DFT results

- Sr$_{4}$Zr$_{3}$O$_{10}$ (strontium zirconium oxide) (Pbca, no. 61): r²SCAN density 5.27 g cm⁻³, E$_{compound}$ − E$_{competing}$ phases 5 meV/atom, cohesive energy of the solid 6.61 eV atom⁻¹
- rhombohedral Sb (R-3m), (02-21) surface: r2SCAN+rVV10 surface energy per unit area 0.42 J m⁻²
- KLa$_{2}$Ga$_{3}$Ge$_{5}$As$_{4}$O$_{2}$ (Pm, no. 6): HSE06 calculated E$_{gap}$ 0.69 eV
- Ba$_{2}$SiSb$_{4}$ (C2/m, no. 12): Boltzmann equation in r2SCAN (remark: without scattering by electrons) κ$_{L}$ anisotropy (max/min) at room temperature from the r²SCAN phonon BTE 2.14, lattice thermal conductivity along the least conductive direction at room temperature (BTE, r2SCAN) 0.72 W/m·K, orientation-averaged phonon thermal conductivity at room temperature from r²SCAN Boltzmann transport calculations 1.11 W/m·K